DFT results

crystal, symmetry, case, functional, remark, result
α-cristobalite SiO2(101) surface with 4.9 single silanol groups per nm², -, "band of the bend of CH bonded to two C and Ru (mixed with the C-C stretch of CH bonded to two C and Ru; wag of CH2 bonded to two C; the highest in wavenumber of 8 such; 2 modes per cell) at the reacting site after the step Ru(chd)(CO)3 → Ru(chd)(CO)2* + CO (chd = 1,3-cyclohexadiene), A_cell = 1.6 nm²", GGA-PBEsol, such values missed their lab check in r2SCAN+rVV10; the product may have lower forms, harmonic wavenumber (intensity-weighted mean) 1372 cm-1
wurtzite GaN, P63mc, "Re on Ga's site, charge +2, spin 1, about C3v symmetry, nucleus: N with 4 Ga at 1.93 to 1.96 Å, 3.77 Å from the atom with the most spin, mean of 6 alike", r²SCAN on HSE06 geometries, "the sign means little, as η is near 1", quadrupole coupling eQVzz/h of ¹⁴N -0.17 MHz
"fluorinated monoclinic HfO2(-111), with 18.3 F per nm², after adding 6.1 HF per nm²", -, "one impact of a neutral 50 eV Ar atom, incident along the normal, on a line that passes 1.12 Å from H 2.2 Å below the top and 0.58 Å from O 2.9 Å below the top, slab at 0 K, depths below the host's highest atom, negative above it", r²SCAN molecular dynamics, "the total energy wasn't well conserved; one trajectory, not a mean", kinetic energy of the slab (at 26 fs) 0.02 eV; kinetic energy of the slab (at 30.2 fs) 0.35 eV; kinetic energy of the slab (at 44.6 fs) 27.42 eV; kinetic energy of the slab (at 51.6 fs) 23.02 eV; kinetic energy of the slab (at 109.9 fs) 19.32 eV; kinetic energy of the slab (at 220.5 fs) 17.16 eV
bare (11-20) face of 4H-SiC, -, "C atom (in C2H5Zn; bonded to 2 H, C and Zn, and to Si of the surface) of reacted ZnEt2 (split into C2H5Zn (on C and Si) and C2H5 (on Si)), adsorbate coverage of 0.93 per nm²", HSE06 ΔSCF on r²SCAN+rVV10 geometries, not checked against measurements; other products may be lower, "core-level C 1s binding-energy shift (relative to C bonded to 2 H, C and Zn in gaseous ZnEt2) 0.54 eV"